An aluminum-on-zinc substitution in B3 ZnO was studied in r²SCAN with HSE06 band edges (remark: further charges may be stable), where its (1+/0) level relative to the valence band maximum equals 2.37 eV and its (1+/0) level's depth below the conduction band minimum equals 0.03 eV. In the lab, ZnO (P63mc) shows a defect level below the conduction band of 65 meV, or 0.065 eV (for Al, donor, Zn site, temperature-dependent Hall) and a defect level below the conduction band of 52 meV (for Al, donor, Zn site).